Ba3Mg4Zn4 (#217)
functional: r2SCAN
plasma frequency ω_p: 2.04 eV
root mean square (RMS) electron velocity on the Fermi surface: 2.33 ×10⁵ m/s
product of resistivity and mean free path: 30.2 ×10⁻¹⁶ Ω m²

Ca3Ni6Ge2 (#229)
functional: r2SCAN
plasma frequency ω_p: 2.39 eV
root mean square (RMS) electron velocity on the Fermi surface: 2.55 ×10⁵ m/s
product of resistivity and mean free path: 24.0 ×10⁻¹⁶ Ω m²

Ca3Al2 (P42/mnm)
functional: r2SCAN
plasma frequency ω_p: 1.15 eV
root mean square (RMS) electron velocity on the Fermi surface: 1.68 ×10⁵ m/s
product of resistivity and mean free path: 70.5 ×10⁻¹⁶ Ω m²
minimum plasma frequency: 1.05 eV
maximum plasma energy ħω_p: 1.33 eV
resistivity scaling figure of merit ρλ for the best axis: 53.5 ×10⁻¹⁶ Ω m²

Y2MgFe (#123)
functional: r2SCAN
plasma frequency ω_p: 3.32 eV
root mean square (RMS) electron velocity on the Fermi surface: 3.94 ×10⁵ m/s
product of resistivity and mean free path: 20.5 ×10⁻¹⁶ Ω m²
minimum plasma frequency: 2.73 eV
maximum plasma energy ħω_p: 3.58 eV
resistivity scaling figure of merit ρλ for the best axis: 18.3 ×10⁻¹⁶ Ω m²

Ba4Pd2Zn3 (C2/m)
functional: r2SCAN
plasma frequency ω_p: 2.13 eV
root mean square (RMS) electron velocity on the Fermi surface: 2.98 ×10⁵ m/s
product of resistivity and mean free path: 34.8 ×10⁻¹⁶ Ω m²
minimum plasma frequency: 1.61 eV
maximum plasma energy ħω_p: 2.54 eV
resistivity scaling figure of merit ρλ for the best axis: 25.7 ×10⁻¹⁶ Ω m²

Sr2Ca (#164)
functional: r2SCAN
plasma frequency ω_p: 0.79 eV
root mean square (RMS) electron velocity on the Fermi surface: 1.95 ×10⁵ m/s
product of resistivity and mean free path: 173 ×10⁻¹⁶ Ω m²
minimum plasma frequency: 0.69 eV
maximum plasma energy ħω_p: 0.83 eV
resistivity scaling figure of merit ρλ for the best axis: 155 ×10⁻¹⁶ Ω m²

BaF (#217)
functional: r2SCAN
plasma frequency ω_p: 0.23 eV
root mean square (RMS) electron velocity on the Fermi surface: 1.66 ×10⁵ m/s

Fe3Ga2 (#12)
functional: r2SCAN
plasma frequency ω_p: 6.20 eV
root mean square (RMS) electron velocity on the Fermi surface: 6.20 ×10⁵ m/s
product of resistivity and mean free path: 10.2 ×10⁻¹⁶ Ω m²
minimum plasma frequency: 5.55 eV
maximum plasma energy ħω_p: 6.57 eV
resistivity scaling figure of merit ρλ for the best axis: 9.35 ×10⁻¹⁶ Ω m²

Y4ZnGe3 (Pmm2)
functional: r2SCAN
plasma frequency ω_p: 2.36 eV
root mean square (RMS) electron velocity on the Fermi surface: 3.16 ×10⁵ m/s
product of resistivity and mean free path: 30.3 ×10⁻¹⁶ Ω m²
minimum plasma frequency: 0.74 eV
maximum plasma energy ħω_p: 3.50 eV
resistivity scaling figure of merit ρλ for the best axis: 14.1 ×10⁻¹⁶ Ω m²

Ba8N2S (#12)
functional: r2SCAN+rVV10
plasma frequency ω_p: 0.28 eV
root mean square (RMS) electron velocity on the Fermi surface: 1.21 ×10⁵ m/s
product of resistivity and mean free path: 790 ×10⁻¹⁶ Ω m²
minimum plasma frequency: 0.25 eV
maximum plasma energy ħω_p: 0.30 eV
resistivity scaling figure of merit ρλ for the best axis: 694 ×10⁻¹⁶ Ω m²

Y8CuGa2 (#12)
functional: r2SCAN
plasma frequency ω_p: 1.25 eV
root mean square (RMS) electron velocity on the Fermi surface: 1.60 ×10⁵ m/s
product of resistivity and mean free path: 56.6 ×10⁻¹⁶ Ω m²
minimum plasma frequency: 1.19 eV
maximum plasma energy ħω_p: 1.33 eV
resistivity scaling figure of merit ρλ for the best axis: 51.8 ×10⁻¹⁶ Ω m²

SrLaCu (Pmma)
functional: r2SCAN
plasma frequency ω_p: 2.05 eV
root mean square (RMS) electron velocity on the Fermi surface: 2.74 ×10⁵ m/s
product of resistivity and mean free path: 35.4 ×10⁻¹⁶ Ω m²
minimum plasma frequency: 1.34 eV
maximum plasma energy ħω_p: 2.55 eV
resistivity scaling figure of merit ρλ for the best axis: 23.1 ×10⁻¹⁶ Ω m²

NiPt5Bi (#123)
functional: r2SCAN
plasma frequency ω_p: 3.89 eV
root mean square (RMS) electron velocity on the Fermi surface: 3.98 ×10⁵ m/s
product of resistivity and mean free path: 14.5 ×10⁻¹⁶ Ω m²
minimum plasma frequency: 3.38 eV
maximum plasma energy ħω_p: 4.12 eV
resistivity scaling figure of merit ρλ for the best axis: 13.1 ×10⁻¹⁶ Ω m²

NiPd2 (Immm)
functional: r2SCAN
plasma frequency ω_p: 5.85 eV
root mean square (RMS) electron velocity on the Fermi surface: 4.80 ×10⁵ m/s
product of resistivity and mean free path: 8.76 ×10⁻¹⁶ Ω m²
minimum plasma frequency: 5.44 eV
maximum plasma energy ħω_p: 6.47 eV
resistivity scaling figure of merit ρλ for the best axis: 6.93 ×10⁻¹⁶ Ω m²

Y8PtAg2 (#12)
functional: r2SCAN
plasma frequency ω_p: 1.51 eV
root mean square (RMS) electron velocity on the Fermi surface: 1.93 ×10⁵ m/s
product of resistivity and mean free path: 44.1 ×10⁻¹⁶ Ω m²
minimum plasma frequency: 1.24 eV
maximum plasma energy ħω_p: 1.71 eV
resistivity scaling figure of merit ρλ for the best axis: 32.1 ×10⁻¹⁶ Ω m²

Ba8Sn2Sb (#12)
functional: r2SCAN
plasma frequency ω_p: 0.86 eV
root mean square (RMS) electron velocity on the Fermi surface: 2.22 ×10⁵ m/s
product of resistivity and mean free path: 152 ×10⁻¹⁶ Ω m²
minimum plasma frequency: 0.28 eV
maximum plasma energy ħω_p: 1.28 eV
resistivity scaling figure of merit ρλ for the best axis: 68.3 ×10⁻¹⁶ Ω m²

Y3AlS (#62)
functional: r2SCAN+rVV10
plasma frequency ω_p: 2.06 eV
root mean square (RMS) electron velocity on the Fermi surface: 2.86 ×10⁵ m/s
product of resistivity and mean free path: 36.8 ×10⁻¹⁶ Ω m²
minimum plasma frequency: 0.78 eV
maximum plasma energy ħω_p: 3.35 eV
resistivity scaling figure of merit ρλ for the best axis: 14.9 ×10⁻¹⁶ Ω m²

Sc3MnCo2 (#123)
functional: r2SCAN
plasma frequency ω_p: 2.82 eV
root mean square (RMS) electron velocity on the Fermi surface: 3.54 ×10⁵ m/s
product of resistivity and mean free path: 24.1 ×10⁻¹⁶ Ω m²
current spin polarization: 68 %

NdMnSi (#129)
functional: r2SCAN
plasma frequency ω_p: 0.52 eV
root mean square (RMS) electron velocity on the Fermi surface: 1.34 ×10⁵ m/s
product of resistivity and mean free path: 269 ×10⁻¹⁶ Ω m²
minimum plasma frequency: 0.51 eV
maximum plasma energy ħω_p: 0.53 eV
resistivity scaling figure of merit ρλ for the best axis: 269 ×10⁻¹⁶ Ω m²

Ba2P (#58)
functional: r2SCAN+rVV10
plasma frequency ω_p: 0.43 eV
root mean square (RMS) electron velocity on the Fermi surface: 2.30 ×10⁵ m/s
product of resistivity and mean free path: 688 ×10⁻¹⁶ Ω m²
minimum plasma frequency: 0.20 eV
maximum plasma energy ħω_p: 0.68 eV
resistivity scaling figure of merit ρλ for the best axis: 301 ×10⁻¹⁶ Ω m²

LaNbSi (#129)
functional: r2SCAN
plasma frequency ω_p: 2.76 eV
root mean square (RMS) electron velocity on the Fermi surface: 3.78 ×10⁵ m/s
product of resistivity and mean free path: 27.1 ×10⁻¹⁶ Ω m²
minimum plasma frequency: 1.75 eV
maximum plasma energy ħω_p: 3.14 eV
resistivity scaling figure of merit ρλ for the best axis: 21.3 ×10⁻¹⁶ Ω m²

Cr2FeNi (#35)
functional: r2SCAN
plasma frequency ω_p: 2.96 eV
root mean square (RMS) electron velocity on the Fermi surface: 2.21 ×10⁵ m/s
product of resistivity and mean free path: 15.0 ×10⁻¹⁶ Ω m²
minimum plasma frequency: 2.38 eV
maximum plasma energy ħω_p: 3.56 eV
resistivity scaling figure of merit ρλ for the best axis: 10.6 ×10⁻¹⁶ Ω m²

BaCa2Zn (#71)
functional: r2SCAN
plasma frequency ω_p: 2.83 eV
root mean square (RMS) electron velocity on the Fermi surface: 3.82 ×10⁵ m/s
product of resistivity and mean free path: 25.8 ×10⁻¹⁶ Ω m²
minimum plasma frequency: 2.62 eV
maximum plasma energy ħω_p: 3.02 eV
resistivity scaling figure of merit ρλ for the best axis: 24.1 ×10⁻¹⁶ Ω m²

Ba2RhZn (#194)
functional: r2SCAN+rVV10
plasma frequency ω_p: 1.70 eV
root mean square (RMS) electron velocity on the Fermi surface: 2.68 ×10⁵ m/s
product of resistivity and mean free path: 49.8 ×10⁻¹⁶ Ω m²
minimum plasma frequency: 0.77 eV
maximum plasma energy ħω_p: 2.01 eV
resistivity scaling figure of merit ρλ for the best axis: 36.3 ×10⁻¹⁶ Ω m²

La3CoGa2 (#15)
functional: r2SCAN
plasma frequency ω_p: 2.46 eV
root mean square (RMS) electron velocity on the Fermi surface: 2.76 ×10⁵ m/s
product of resistivity and mean free path: 24.1 ×10⁻¹⁶ Ω m²
minimum plasma frequency: 2.39 eV
maximum plasma energy ħω_p: 2.59 eV
resistivity scaling figure of merit ρλ for the best axis: 21.5 ×10⁻¹⁶ Ω m²

Sr7Ca2 (#162)
functional: r2SCAN
plasma frequency ω_p: 0.86 eV
root mean square (RMS) electron velocity on the Fermi surface: 2.07 ×10⁵ m/s
product of resistivity and mean free path: 158 ×10⁻¹⁶ Ω m²
minimum plasma frequency: 0.83 eV
maximum plasma energy ħω_p: 0.87 eV
resistivity scaling figure of merit ρλ for the best axis: 153 ×10⁻¹⁶ Ω m²

Ca3Ge2 (P4/mbm)
functional: r2SCAN
plasma frequency ω_p: 1.28 eV
root mean square (RMS) electron velocity on the Fermi surface: 2.02 ×10⁵ m/s
product of resistivity and mean free path: 69.2 ×10⁻¹⁶ Ω m²
minimum plasma frequency: 0.92 eV
maximum plasma energy ħω_p: 1.80 eV
resistivity scaling figure of merit ρλ for the best axis: 42.2 ×10⁻¹⁶ Ω m²

SrCaAl (#12)
functional: r2SCAN
plasma frequency ω_p: 1.68 eV
root mean square (RMS) electron velocity on the Fermi surface: 2.76 ×10⁵ m/s
product of resistivity and mean free path: 52.8 ×10⁻¹⁶ Ω m²
minimum plasma frequency: 1.34 eV
maximum plasma energy ħω_p: 1.98 eV
resistivity scaling figure of merit ρλ for the best axis: 38.9 ×10⁻¹⁶ Ω m²

Fe7ZnAl4 (#164)
functional: r2SCAN
plasma frequency ω_p: 5.53 eV
root mean square (RMS) electron velocity on the Fermi surface: 5.82 ×10⁵ m/s
product of resistivity and mean free path: 12.2 ×10⁻¹⁶ Ω m²
minimum plasma frequency: 5.11 eV
maximum plasma energy ħω_p: 5.73 eV
resistivity scaling figure of merit ρλ for the best axis: 11.5 ×10⁻¹⁶ Ω m²

Hf2FeCoIr2In2 (#115)
functional: r2SCAN
plasma frequency ω_p: 3.40 eV
root mean square (RMS) electron velocity on the Fermi surface: 4.94 ×10⁵ m/s
product of resistivity and mean free path: 22.1 ×10⁻¹⁶ Ω m²
minimum plasma frequency: 3.34 eV
maximum plasma energy ħω_p: 3.42 eV
resistivity scaling figure of merit ρλ for the best axis: 21.8 ×10⁻¹⁶ Ω m²

Ba4AgAu (#15)
functional: r2SCAN+rVV10
plasma frequency ω_p: 1.68 eV
root mean square (RMS) electron velocity on the Fermi surface: 2.52 ×10⁵ m/s
product of resistivity and mean free path: 48.2 ×10⁻¹⁶ Ω m²
minimum plasma frequency: 1.53 eV
maximum plasma energy ħω_p: 1.77 eV
resistivity scaling figure of merit ρλ for the best axis: 43.1 ×10⁻¹⁶ Ω m²

HfRuRhSn (I-4m2)
functional: r2SCAN
plasma frequency ω_p: 4.44 eV
root mean square (RMS) electron velocity on the Fermi surface: 7.01 ×10⁵ m/s
product of resistivity and mean free path: 17.6 ×10⁻¹⁶ Ω m²
minimum plasma frequency: 1.49 eV
maximum plasma energy ħω_p: 7.39 eV
resistivity scaling figure of merit ρλ for the best axis: 6.33 ×10⁻¹⁶ Ω m²